optB88-vdW//rev-vdW-DF2 predicts that the reaction step from RuF5* and Si(CH3)3* to RuF4* and SiF(CH3)3* on the Ru(0001) facet (remark: this method puts whole depositions too far uphill) has an energy of reaction with all species adsorbed separately of -0.90 eV.